DFT results

Within r2SCAN, fcc Cu symmetric tilt Σ5 (310)/[001] GB with Li solute (solute on the Cu site 3.3 Å away from the interface plane, boundary area of 0.81 nm² per solute atom) (remark: this method missed its lab check) is found to have a segregation energy from a substitutional site in bulk Cu (negative if bound) of 0.02 eV.